Relaxed structures from a DFT study of pyridine adsorbed on GaN(0001), with three Cl for every four top Ga atoms

They can include metastable forms and reference structures, such as a clean host or a free molecule. Learned potentials proposed many of the starting structures, and made any amorphous part.

A slab (C5Cl9Ga48H14N49), relaxed in r2SCAN+rVV10 with the first 57 atoms held:
125
Lattice="11.0056 0 0 -5.5028 9.5311 0 0 0 33" pbc="T T F"
H 1.829 0.009 5
H -0.906 1.589 5
H 1.829 3.167 5
H 7.332 3.187 5
H 4.597 4.766 5
H 7.332 6.345 5
H 1.829 6.364 5
H -0.906 7.943 5
H 1.829 9.522 5
N 7.339 0.003 6.02
N 4.586 1.589 5.954
N 10.085 1.589 6.02
N 1.836 3.18 6.02
N 7.339 3.174 6.02
N -0.917 4.766 5.954
N 4.582 4.766 6.02
N -3.667 6.357 6.02
N 1.836 6.351 6.02
N -0.921 7.943 6.02
N 4.586 7.943 5.954
N -3.667 9.528 6.02
Ga 3.708 0.068 6.603
Ga 0.917 1.589 6.639
Ga 6.341 1.589 6.603
Ga 3.708 3.109 6.603
Ga -1.795 3.245 6.603
Ga 0.838 4.766 6.603
Ga 6.42 4.766 6.639
Ga -1.795 6.286 6.603
Ga 3.708 6.422 6.603
Ga 0.917 7.943 6.639
Ga 6.341 7.943 6.603
Ga 3.708 9.463 6.603
N 3.668 0 8.56
N 9.171 0 8.56
N 0.917 1.589 8.56
N 6.42 1.589 8.56
N -1.834 3.177 8.56
N 3.668 3.177 8.56
N 0.917 4.766 8.56
N 6.42 4.766 8.56
N -1.834 6.354 8.56
N 3.668 6.354 8.56
N -4.586 7.943 8.56
N 0.917 7.943 8.56
Ga 1.834 0 9.198
Ga 7.337 0 9.198
Ga -0.917 1.589 9.198
Ga 4.586 1.589 9.198
Ga 1.834 3.177 9.198
Ga 7.337 3.177 9.198
Ga -0.917 4.766 9.198
Ga 4.586 4.766 9.198
Ga -3.668 6.354 9.198
Ga 1.834 6.354 9.198
Ga -0.917 7.943 9.198
Ga 4.586 7.943 9.198
N 1.841 0.001 11.145
N 7.313 0.013 11.126
N 4.578 1.579 11.143
N 10.085 1.582 11.146
N 1.829 3.182 11.147
N 7.367 3.202 11.146
N 4.59 4.729 11.15
N -0.904 4.764 11.145
N 1.862 6.365 11.129
N 7.301 6.366 11.147
N -0.92 7.913 11.127
N 4.581 7.953 11.144
Ga 9.139 0 11.777
Ga 0.916 1.587 11.787
Ga 6.418 1.627 11.761
Ga 3.654 3.147 11.822
Ga -1.801 3.181 11.823
Ga 0.934 4.792 11.782
Ga 6.419 4.764 11.819
Ga -1.865 6.331 11.769
Ga 3.705 6.34 11.776
Ga 0.916 7.94 11.751
Ga 6.402 7.968 11.821
Ga -1.819 9.502 11.778
N 9.067 0.012 13.721
N 0.916 1.584 13.714
N 6.412 1.676 13.683
N 0.981 4.845 13.728
N -1.905 6.3 13.694
N 3.754 6.325 13.707
N 0.915 7.938 13.679
N -1.793 9.437 13.721
N 3.633 3.093 13.799
N -1.746 3.189 13.8
N 6.419 4.762 13.771
N 6.37 8.011 13.795
Ga 7.227 0.038 14.32
Ga 1.922 6.425 14.338
Ga -0.899 7.83 14.337
Ga 1.869 0.037 14.402
Ga 4.595 1.493 14.419
Ga 10.107 1.539 14.403
Ga 1.781 3.18 14.403
Ga 7.388 3.205 14.407
Ga 4.587 4.705 14.416
Ga -0.835 4.817 14.438
Ga 7.284 6.38 14.407
Ga 4.509 7.997 14.44
Cl 5.918 0.35 16.205
Cl -0.545 6.546 16.24
Cl 10.375 0.351 16.322
Cl 0.639 3.479 16.33
Cl 2.79 7.356 16.253
Cl 2.678 0.8 16.352
Cl 7.807 3.19 16.541
Cl 4.388 4.294 16.542
Cl 7.025 6.713 16.539
H -1.572 8.228 19.108
N 0.484 8.213 19.189
C -0.688 8.848 19.232
H 2.528 8.419 19.294
C 1.585 8.956 19.328
C 4.69 0.691 19.411
H 3.709 1.15 19.434
C 7.071 0.803 19.504
C 5.844 1.45 19.545
H 7.999 1.353 19.597
H 5.788 2.525 19.669

A slab (C5Cl9Ga48H14N49), relaxed in r2SCAN+rVV10 with the first 57 atoms held:
125
Lattice="11.0056 0 0 -5.5028 9.5311 0 0 0 33" pbc="T T F"
H 1.829 0.009 5
H -0.906 1.589 5
H 1.829 3.167 5
H 7.332 3.187 5
H 4.597 4.766 5
H 7.332 6.345 5
H 1.829 6.364 5
H -0.906 7.943 5
H 1.829 9.522 5
N 7.339 0.003 6.02
N 4.586 1.589 5.954
N 10.085 1.589 6.02
N 1.836 3.18 6.02
N 7.339 3.174 6.02
N -0.917 4.766 5.954
N 4.582 4.766 6.02
N -3.667 6.357 6.02
N 1.836 6.351 6.02
N -0.921 7.943 6.02
N 4.586 7.943 5.954
N -3.667 9.528 6.02
Ga 3.708 0.068 6.603
Ga 0.917 1.589 6.639
Ga 6.341 1.589 6.603
Ga 3.708 3.109 6.603
Ga -1.795 3.245 6.603
Ga 0.838 4.766 6.603
Ga 6.42 4.766 6.639
Ga -1.795 6.286 6.603
Ga 3.708 6.422 6.603
Ga 0.917 7.943 6.639
Ga 6.341 7.943 6.603
Ga 3.708 9.463 6.603
N 3.668 0 8.56
N 9.171 0 8.56
N 0.917 1.589 8.56
N 6.42 1.589 8.56
N -1.834 3.177 8.56
N 3.668 3.177 8.56
N 0.917 4.766 8.56
N 6.42 4.766 8.56
N -1.834 6.354 8.56
N 3.668 6.354 8.56
N -4.586 7.943 8.56
N 0.917 7.943 8.56
Ga 1.834 0 9.198
Ga 7.337 0 9.198
Ga -0.917 1.589 9.198
Ga 4.586 1.589 9.198
Ga 1.834 3.177 9.198
Ga 7.337 3.177 9.198
Ga -0.917 4.766 9.198
Ga 4.586 4.766 9.198
Ga -3.668 6.354 9.198
Ga 1.834 6.354 9.198
Ga -0.917 7.943 9.198
Ga 4.586 7.943 9.198
N 1.843 0.001 11.145
N 7.312 0.018 11.13
N 4.578 1.58 11.144
N 10.086 1.581 11.147
N 1.829 3.182 11.145
N 4.592 4.73 11.148
N -0.905 4.763 11.143
N 1.862 6.366 11.128
N 7.301 6.367 11.145
N -0.917 7.914 11.126
N 4.58 7.956 11.145
N 7.365 3.198 11.15
Ga 9.137 0.002 11.783
Ga 0.918 1.588 11.784
Ga 6.412 1.627 11.778
Ga 3.655 3.149 11.821
Ga -1.802 3.18 11.822
Ga 0.934 4.792 11.779
Ga 6.421 4.764 11.818
Ga -1.865 6.332 11.762
Ga 3.705 6.34 11.772
Ga 0.92 7.942 11.752
Ga 6.402 7.969 11.82
Ga -1.817 9.503 11.777
N 9.066 0.015 13.73
N 0.92 1.587 13.711
N 6.396 1.677 13.71
N 0.978 4.846 13.723
N -1.906 6.3 13.684
N 3.753 6.326 13.701
N 0.922 7.941 13.679
N -1.79 9.433 13.72
N 3.631 3.101 13.792
N -1.746 3.186 13.798
N 6.423 4.765 13.77
N 6.371 8.013 13.794
Ga 7.226 0.04 14.342
Ga 1.922 6.425 14.336
Ga -0.894 7.826 14.322
Ga 1.872 0.041 14.399
Ga 4.571 1.496 14.447
Ga 10.112 1.539 14.399
Ga 1.782 3.186 14.399
Ga 7.387 3.207 14.416
Ga 4.589 4.706 14.408
Ga -0.839 4.817 14.427
Ga 7.288 6.383 14.403
Ga 4.51 7.995 14.437
Cl -0.524 6.532 16.207
Cl 6.007 0.311 16.261
Cl 10.445 0.347 16.312
Cl 2.778 0.891 16.309
Cl 0.671 3.487 16.338
Cl 2.834 7.338 16.256
Cl 7.848 3.231 16.541
Cl 4.43 4.298 16.537
Cl 7.072 6.747 16.536
H 1.495 8.178 19.155
H 1.944 5.739 19.322
C 0.674 7.474 19.256
N -0.551 8.004 19.273
C 0.926 6.11 19.351
C -1.577 7.159 19.391
H -2.566 7.609 19.398
H 0.002 4.174 19.546
C -0.153 5.245 19.473
C -1.434 5.78 19.492
H -2.308 5.145 19.575

A slab (C5Cl9Ga48H14N49), relaxed in r2SCAN+rVV10 with the first 57 atoms held:
125
Lattice="11.0056 0 0 -5.5028 9.5311 0 0 0 33" pbc="T T F"
H 1.829 0.009 5
H -0.906 1.589 5
H 1.829 3.167 5
H 7.332 3.187 5
H 4.597 4.766 5
H 7.332 6.345 5
H 1.829 6.364 5
H -0.906 7.943 5
H 1.829 9.522 5
N 7.339 0.003 6.02
N 4.586 1.589 5.954
N 10.085 1.589 6.02
N 1.836 3.18 6.02
N 7.339 3.174 6.02
N -0.917 4.766 5.954
N 4.582 4.766 6.02
N -3.667 6.357 6.02
N 1.836 6.351 6.02
N -0.921 7.943 6.02
N 4.586 7.943 5.954
N -3.667 9.528 6.02
Ga 3.708 0.068 6.603
Ga 0.917 1.589 6.639
Ga 6.341 1.589 6.603
Ga 3.708 3.109 6.603
Ga -1.795 3.245 6.603
Ga 0.838 4.766 6.603
Ga 6.42 4.766 6.639
Ga -1.795 6.286 6.603
Ga 3.708 6.422 6.603
Ga 0.917 7.943 6.639
Ga 6.341 7.943 6.603
Ga 3.708 9.463 6.603
N 3.668 0 8.56
N 9.171 0 8.56
N 0.917 1.589 8.56
N 6.42 1.589 8.56
N -1.834 3.177 8.56
N 3.668 3.177 8.56
N 0.917 4.766 8.56
N 6.42 4.766 8.56
N -1.834 6.354 8.56
N 3.668 6.354 8.56
N -4.586 7.943 8.56
N 0.917 7.943 8.56
Ga 1.834 0 9.198
Ga 7.337 0 9.198
Ga -0.917 1.589 9.198
Ga 4.586 1.589 9.198
Ga 1.834 3.177 9.198
Ga 7.337 3.177 9.198
Ga -0.917 4.766 9.198
Ga 4.586 4.766 9.198
Ga -3.668 6.354 9.198
Ga 1.834 6.354 9.198
Ga -0.917 7.943 9.198
Ga 4.586 7.943 9.198
N 1.842 0.002 11.144
N 7.311 0.018 11.13
N 4.577 1.58 11.144
N 10.085 1.581 11.147
N 1.828 3.183 11.145
N 7.365 3.198 11.15
N 4.591 4.731 11.148
N -0.905 4.763 11.143
N 1.861 6.366 11.128
N 7.3 6.366 11.145
N -0.917 7.914 11.126
N 4.579 7.956 11.145
Ga 9.136 0.001 11.782
Ga 0.917 1.588 11.784
Ga 6.411 1.627 11.778
Ga 3.654 3.149 11.821
Ga -1.803 3.18 11.822
Ga 0.934 4.793 11.78
Ga 6.42 4.764 11.818
Ga -1.866 6.332 11.761
Ga 3.704 6.341 11.774
Ga 0.919 7.942 11.752
Ga 6.401 7.97 11.818
Ga -1.817 9.503 11.777
N 9.064 0.014 13.729
N 0.918 1.587 13.711
N 6.396 1.677 13.71
N 0.977 4.847 13.724
N -1.908 6.3 13.683
N 3.753 6.328 13.704
N 0.92 7.941 13.68
N -1.791 9.434 13.72
N 3.629 3.101 13.793
N -1.748 3.186 13.798
N 6.421 4.764 13.769
N 6.371 8.015 13.789
Ga 7.223 0.04 14.342
Ga 1.921 6.426 14.338
Ga -0.897 7.826 14.322
Ga 1.871 0.041 14.397
Ga 4.57 1.497 14.447
Ga 10.11 1.539 14.398
Ga 1.78 3.186 14.399
Ga 7.386 3.207 14.415
Ga 4.588 4.707 14.409
Ga -0.841 4.818 14.428
Ga 7.285 6.383 14.398
Ga 4.512 7.997 14.438
Cl -0.537 6.536 16.21
Cl 6.002 0.313 16.261
Cl 10.44 0.336 16.308
Cl 2.771 0.886 16.31
Cl 0.661 3.485 16.336
Cl 2.819 7.328 16.262
Cl 7.849 3.237 16.541
Cl 4.427 4.289 16.537
Cl 7.046 6.748 16.528
C -1.729 7.219 19.345
H -2.619 7.84 19.313
N -0.562 7.866 19.346
H -0.727 3.992 19.411
C -0.681 5.075 19.398
H 1.476 5.185 19.418
H -2.82 5.365 19.352
C 0.542 5.733 19.403
C -1.843 5.833 19.37
C 0.546 7.123 19.378
H 1.485 7.668 19.378

A slab (C5Cl9Ga48H14N49), relaxed in r2SCAN+rVV10 with the first 57 atoms held:
125
Lattice="11.0056 0 0 -5.5028 9.5311 0 0 0 33" pbc="T T F"
H 1.829 0.009 5
H -0.906 1.589 5
H 1.829 3.167 5
H 7.332 3.187 5
H 4.597 4.766 5
H 7.332 6.345 5
H 1.829 6.364 5
H -0.906 7.943 5
H 1.829 9.522 5
N 7.339 0.003 6.02
N 4.586 1.589 5.954
N 10.085 1.589 6.02
N 1.836 3.18 6.02
N 7.339 3.174 6.02
N -0.917 4.766 5.954
N 4.582 4.766 6.02
N -3.667 6.357 6.02
N 1.836 6.351 6.02
N -0.921 7.943 6.02
N 4.586 7.943 5.954
N -3.667 9.528 6.02
Ga 3.708 0.068 6.603
Ga 0.917 1.589 6.639
Ga 6.341 1.589 6.603
Ga 3.708 3.109 6.603
Ga -1.795 3.245 6.603
Ga 0.838 4.766 6.603
Ga 6.42 4.766 6.639
Ga -1.795 6.286 6.603
Ga 3.708 6.422 6.603
Ga 0.917 7.943 6.639
Ga 6.341 7.943 6.603
Ga 3.708 9.463 6.603
N 3.668 0 8.56
N 9.171 0 8.56
N 0.917 1.589 8.56
N 6.42 1.589 8.56
N -1.834 3.177 8.56
N 3.668 3.177 8.56
N 0.917 4.766 8.56
N 6.42 4.766 8.56
N -1.834 6.354 8.56
N 3.668 6.354 8.56
N -4.586 7.943 8.56
N 0.917 7.943 8.56
Ga 1.834 0 9.198
Ga 7.337 0 9.198
Ga -0.917 1.589 9.198
Ga 4.586 1.589 9.198
Ga 1.834 3.177 9.198
Ga 7.337 3.177 9.198
Ga -0.917 4.766 9.198
Ga 4.586 4.766 9.198
Ga -3.668 6.354 9.198
Ga 1.834 6.354 9.198
Ga -0.917 7.943 9.198
Ga 4.586 7.943 9.198
N 1.843 0.002 11.145
N 7.312 0.018 11.129
N 4.578 1.58 11.143
N 10.086 1.581 11.147
N 1.829 3.183 11.146
N 7.366 3.2 11.148
N 4.591 4.731 11.149
N -0.904 4.763 11.143
N 1.862 6.366 11.129
N 7.301 6.367 11.145
N -0.917 7.915 11.126
N 4.581 7.956 11.145
Ga 9.138 0.002 11.781
Ga 0.918 1.589 11.785
Ga 6.413 1.628 11.774
Ga 3.655 3.149 11.822
Ga -1.802 3.18 11.821
Ga 0.935 4.793 11.781
Ga 6.42 4.765 11.818
Ga -1.865 6.332 11.763
Ga 3.705 6.341 11.774
Ga 0.919 7.942 11.752
Ga 6.403 7.97 11.819
Ga -1.817 9.504 11.777
N 9.065 0.015 13.727
N 0.919 1.587 13.713
N 6.4 1.679 13.702
N 0.979 4.847 13.726
N -1.906 6.3 13.685
N 3.755 6.329 13.705
N 0.92 7.941 13.679
N -1.789 9.436 13.72
N 3.632 3.1 13.796
N -1.746 3.187 13.797
N 6.421 4.765 13.769
N 6.373 8.015 13.791
Ga 7.225 0.042 14.337
Ga 1.922 6.427 14.338
Ga -0.896 7.828 14.324
Ga 1.873 0.042 14.4
Ga 4.579 1.496 14.444
Ga 10.11 1.539 14.398
Ga 1.782 3.186 14.402
Ga 7.387 3.208 14.412
Ga 4.589 4.707 14.411
Ga -0.838 4.817 14.429
Ga 7.286 6.383 14.4
Ga 4.513 7.998 14.437
Cl 5.989 0.327 16.248
Cl -0.538 6.54 16.215
Cl 10.428 0.337 16.311
Cl 2.754 0.868 16.32
Cl 0.653 3.486 16.337
Cl 2.812 7.334 16.262
Cl 7.842 3.231 16.539
Cl 4.418 4.294 16.538
Cl 7.046 6.74 16.532
N -0.599 8.395 19.132
H 1.458 8.361 19.129
C 0.565 7.752 19.242
H -2.647 8.21 19.161
C -1.711 7.669 19.261
C -1.713 6.299 19.499
C 0.672 6.387 19.479
C -0.494 5.644 19.61
H -2.65 5.762 19.581
H 1.647 5.919 19.55
H -0.454 4.576 19.788

A slab (C5Cl9Ga48H14N49), relaxed in r2SCAN+rVV10 with the first 57 atoms held:
125
Lattice="11.0056 0 0 -5.5028 9.5311 0 0 0 33" pbc="T T F"
H 1.829 0.009 5
H -0.906 1.589 5
H 1.829 3.167 5
H 7.332 3.187 5
H 4.597 4.766 5
H 7.332 6.345 5
H 1.829 6.364 5
H -0.906 7.943 5
H 1.829 9.522 5
N 7.339 0.003 6.02
N 4.586 1.589 5.954
N 10.085 1.589 6.02
N 1.836 3.18 6.02
N 7.339 3.174 6.02
N -0.917 4.766 5.954
N 4.582 4.766 6.02
N -3.667 6.357 6.02
N 1.836 6.351 6.02
N -0.921 7.943 6.02
N 4.586 7.943 5.954
N -3.667 9.528 6.02
Ga 3.708 0.068 6.603
Ga 0.917 1.589 6.639
Ga 6.341 1.589 6.603
Ga 3.708 3.109 6.603
Ga -1.795 3.245 6.603
Ga 0.838 4.766 6.603
Ga 6.42 4.766 6.639
Ga -1.795 6.286 6.603
Ga 3.708 6.422 6.603
Ga 0.917 7.943 6.639
Ga 6.341 7.943 6.603
Ga 3.708 9.463 6.603
N 3.668 0 8.56
N 9.171 0 8.56
N 0.917 1.589 8.56
N 6.42 1.589 8.56
N -1.834 3.177 8.56
N 3.668 3.177 8.56
N 0.917 4.766 8.56
N 6.42 4.766 8.56
N -1.834 6.354 8.56
N 3.668 6.354 8.56
N -4.586 7.943 8.56
N 0.917 7.943 8.56
Ga 1.834 0 9.198
Ga 7.337 0 9.198
Ga -0.917 1.589 9.198
Ga 4.586 1.589 9.198
Ga 1.834 3.177 9.198
Ga 7.337 3.177 9.198
Ga -0.917 4.766 9.198
Ga 4.586 4.766 9.198
Ga -3.668 6.354 9.198
Ga 1.834 6.354 9.198
Ga -0.917 7.943 9.198
Ga 4.586 7.943 9.198
N 4.594 1.579 11.114
N 10.068 1.589 11.135
N 1.84 3.179 11.148
N 7.353 3.208 11.126
N 4.583 4.773 11.136
N -0.927 7.914 11.139
N -3.667 9.529 11.132
N 1.826 9.518 11.127
N -0.898 4.768 11.161
N 1.833 6.347 11.159
N -3.669 6.366 11.164
N 4.587 7.946 11.159
Ga 0.9 1.581 11.74
Ga 6.436 1.608 11.722
Ga -1.824 3.192 11.805
Ga 3.696 3.165 11.757
Ga 0.926 4.761 11.833
Ga 6.41 4.777 11.798
Ga -1.838 6.33 11.839
Ga 3.668 6.358 11.818
Ga 0.9 7.935 11.789
Ga -4.589 7.958 11.822
Ga -1.82 9.52 11.75
Ga 3.65 9.528 11.797
N 6.452 1.638 13.622
N 9.115 0.008 13.747
N 0.882 1.572 13.658
N 3.738 3.122 13.696
N 6.391 4.783 13.728
N 0.881 7.931 13.72
N -1.799 9.51 13.675
N -1.816 3.198 13.754
N 0.966 4.714 13.839
N -1.84 6.292 13.815
N 3.672 6.358 13.768
N -4.585 8.006 13.801
Ga 7.266 0.021 14.331
Ga 1.893 0.058 14.331
Ga 4.66 1.519 14.332
Ga 1.917 3.069 14.256
Ga 7.336 3.203 14.347
Ga 10.066 1.581 14.366
Ga 4.575 4.756 14.418
Ga 1.847 6.377 14.435
Ga 7.298 6.366 14.434
Ga -0.939 7.922 14.428
Ga -0.884 4.73 14.504
Ga 4.559 7.967 14.461
Cl 2.531 1.486 16.13
Cl 6.004 0.448 16.195
H 1.269 3.872 16.324
Cl -1.821 8 16.441
Cl -0.753 1.599 16.512
Cl 7.291 3.202 16.504
Cl 3.91 4.427 16.48
N -0.65 4.637 16.521
Cl 6.566 6.323 16.478
Cl 1.368 6.781 16.512
Cl 4.113 8.147 16.558
C 0.494 4.143 17.02
H -2.481 5.469 17.003
C -1.572 5.057 17.399
C 0.75 4.006 18.365
H 1.698 3.591 18.677
C -1.387 4.974 18.766
C -0.216 4.428 19.264
H -2.172 5.337 19.415
H -0.052 4.342 20.331
